DFT results

Crystal & Symmetry & Case & Method & Remark & Result \\
\hline
platinum silicide (Pt2Si) & I4/mmm, #139 & Pt excess of 0.2 at.% & RPBE + dilute-defect thermodynamics & the same calculation in r2SCAN missed its lab check on diffusion in compounds & effective activation energy at 300 °C of diffusion by the Pt vacancy, formation plus migration (in the basal plane) 2.67 eV; effective activation energy at 300 °C of diffusion by the divacancy, formation plus migration (in the basal plane) 2.49 eV; effective activation energy at 300 °C of diffusion by the Pt interstitial, formation plus migration (in the basal plane) 2.85 eV; effective activation energy at 300 °C of diffusion by the Si interstitial, formation plus migration (in the basal plane) 4.87 eV \\
intermetallic PtAl2 & Fm-3m, #225 & Pt excess of 0.2 at.% & r2SCAN + dilute-defect thermodynamics & this method missed its lab check on diffusion in compounds; a lower path may exist & effective activation energy at 300 °C of diffusion by the Pt vacancy, formation plus migration 5.15 eV; effective activation energy at 300 °C of diffusion by the Al antisite-vacancy pair, formation plus migration 6.75 eV; effective activation energy at 300 °C of diffusion by the Pt antisite-vacancy pair, formation plus migration 4.60 eV \\